First-principles data

Formula	System	Method	Remark	Quadrupole coupling C_Q of ¹⁷O [MHz]
glassy InGaZnO$_{4}$	O atom (bonded to 1 In and 2 Ga; 2.88 Å from the defect) at an O vacancy (charge +2; the missing O was bonded to 3 In and 1 Ga; nearest metals Ga at 2.2 Å, In at 2.2 Å, In at 2.3 Å, In at 2.6 Å and Ga at 3.4 Å)	HSE06 on r²SCAN geometries	such values missed their lab check; a learned potential made the glass	6.51